CrF6Rb (space group R-3), (11-20)-oriented surface, 11.3 Å film | rMS-RPBEl | E_vac − E_VBM 7.75 eV
Hf2Pt9Zn (space group P4/mmm), Sc_Hf, 1 in 8 | DFT-r2SCAN | a 3.980 angstrom | lattice constant c 11.82 angstrom | average of the 12 shortest interatomic distances from the doping site 2.821 angstrom | relative change in volume per atom -0.174 %
PtRh5Al6 (space group Cmmm) | HISS | density of states within about 0.4 eV of the Fermi energy 0.206 states/eV per atom
ordered Ti3Mo0.5W0.5Si4 (space group Cmmm) | MACE-MPA-0 (machine-learned potential) | S-wave velocity of the polycrystalline material 3.263 km/s | θD from elastic constants 447.1 K
Hf2NiGeSi (space group C2/m) | r2SCAN+rVV10 | density of states within about 0.2 eV of the Fermi energy 0.497 states/eV per atom
F2O4Pb2S (space group C2/c) | DFT-HSE06 | calculated largest spacing between adjacent energy levels near the Fermi level 5.045 eV | calculated E_LUMO − E_HOMO 5.045 eV
NiPd3Sb8 (space group R-3), (0001)-oriented surface, 3.7 Å film | DFT (LDA) (remark: doubtful) | density of states within about 0.2 eV of the Fermi energy 0.313 states/eV per atom
cubic perovskite FeO3Sr, Nb_Sr, 1 in 8 | r2SCAN+rVV10 | density of states within about 0.4 eV of the Fermi energy 0.216 states/eV per atom | net magnetic moment of the simulation cell (spin only) 34.55 μ_B | largest single-site spin moment (m_max) 3.622 μ_B
InLaNi2 (space group R-3m) | DFT-r2SCAN | a 4.455 angstrom | lattice constant c 14.03 angstrom | ρ 7.670 g/cm3 | nearest-neighbor distance averaged over all atoms 2.642 angstrom | minimum distance between any two atoms 2.605 angstrom
BeCu2SiTe4 (space group I-42m), Se_Te, 1 in 16 | DFT-HSE06 | calculated largest spacing between adjacent energy levels near the Fermi level 0.800 eV | calculated E_LUMO − E_HOMO 0.800 eV
S4Sc3 (space group Cmmm) | SevenNet-0 (machine-learned potential) | heat of formation -1.95 eV per atom
As2CuPdSr2 (space group P-6m2), Ca_Sr, 1 in 8 | OFR2 (remark: doubtful: it includes the strain energy of another functional's geometry) | substitution energy 0.15 eV
AgCu2Pd3 (space group P-3m1), V_Ag⁰, 54-atom cell, from the pure elements | DFT-PBEsol | formation enthalpy 0.91 eV
ordered Cd0.5Zn0.5S (space group I-4m2), Al_Zn, 1 in 8 | DFT-r2SCAN | substitution energy 0.74 eV
NiTeS2 (space group R-3m), (11-20) surface, 5.1 Å film | DFT-r2SCAN | nearest-neighbor distance averaged over all atoms 2.300 angstrom | distance between the top and bottom atomic planes of the slab 3.274 angstrom | minimum distance between any two atoms 2.166 angstrom
monoclinic InO4V (space group C2/m), Zr_V (site 1 of 2), 1 in 4 | r2SCAN+rVV10 | substitution energy 0.21 eV
CoNiRu (space group C2/m) | DFT-HSE06 | net magnetization 1.52 μ_B/atom
Se2Si (space group Ibam), Sn_Si, 25% Sn | r2SCAN+D3(BJ) (remark: doubtful: it relaxed to a cell whose proportions differ from the given one's by over 8%) | calculated largest spacing between adjacent energy levels near the Fermi level 1.784 eV | calculated E_LUMO − E_HOMO 1.784 eV [expt.: undoped Se2Si (phase not stated): band gap = 2.4 eV]
trigonal BaSi2 (space group P-3m1) | DFT-HSE06 | density of states within about 0.4 eV of the Fermi energy 0.232 states/eV per atom
GeO3Zn (space group Pnma) | DD-r2SCANH | calculated largest spacing between adjacent energy levels near the Fermi level 5.030 eV | calculated E_LUMO − E_HOMO 5.030 eV
MoPRh (space group Pnma) | r2SCAN+rVV10 | heat of formation -0.66 eV per atom
Hf5Te4 (space group I4/m), (101) surface, 14.1 Å film | DFT-HSE06 (remark: doubtful: it includes the strain energy of another functional's geometry) | surface formation energy 1.19 J/m2
CaMgIn (space group I4/mmm), Cd substituting for Mg, 1 in 10 | DFT (LDA) | density of states within about 0.4 eV of the Fermi energy 0.612 states/eV per atom
Se4Ti5 (space group I4/m) | DFT-HSE06 | density of states within about 0.4 eV of the Fermi energy 0.527 states/eV per atom